Computed values

- Co₂InAlO₆ [P1̄]: r²SCAN+U formation energy -1.81 eV/atom
- Co₂Sc₂Se₅ [R3̄m]: r²SCAN+rVV10 formation energy -1.06 eV/atom
- Na₂CuO₂ [Cmc2₁]: HSE06 hybrid DFT formation energy -1.11 eV/atom
- MoSeF₇ [P3m1]: r²SCAN+U+rVV10 formation energy -2.18 eV/atom